We ran HSEsol on Cs₄H₂FBr [Pmmm] (remark: doubtful: it includes the strain energy of another functional's geometry) and found that its alloy formation enthalpy from the Pmmm parent compounds Cs₄H₃Br and Cs₄F₃Br is -10.05 meV atom⁻¹.